{"formula": "alpha-GaN", "case": "scandium substitutional on gallium adjacent to an iron substitutional on gallium, defect charge 0, electron spin 5/2, point symmetry ~C1", "xc": "PBEsol on HSE06 geometries", "total net spin on iron atoms [electrons]": 3.80, "total net spin on gallium atoms [electrons]": 0.17, "total net spin on nitrogen atoms [electrons]": 0.99, "total net spin on scandium atoms [electrons]": 0.04}